Computed values

r2SCAN+SOC gives CsYIn2Br6 (R3) a mean atomic volume of 41.2 Å³ per atom.

r2SCAN predicts that ZrScRh10 (C2/m, no. 12) (-0.75% uniaxial strain along [100]) has a mean atomic volume of 14.6 Å³ per atom.

PBEsol gives LuH2S2Cl (P2_1/m, no. 11) an elastic Debye temperature θD of 191.3 K.

PBEsol predicts that ZrSiO4 (I41/amd) (+4.5% biaxial strain in the (110) plane) has a static dielectric constant κ of 15.5. Experimentally, unstrained ZrSiO4 (zircon, I41/amd) has a static permittivity of 12 (293 K).

HISS gives Pt2CuAl (Pmmm, no. 47) a DOS within ~0.2 eV of EF of 0.168 states/eV per atom and an energy difference ΔE with respect to the I4/mmm phase of 24.68 meV/atom.

r2SCAN gives ScGa2Al2N5 (R3m) a mean atomic volume of 11.6 Å³ per atom.

LDA gives HgGaCl (P3m1, no. 156) an effective mass of electrons of 0.32 mₑ.

r2SCAN gives Zr3TiBi2As2 (P3m1, no. 156) (on the lattice of Zr3TiBi2P2) a calculated VBM–CBM gap of 0.00 eV.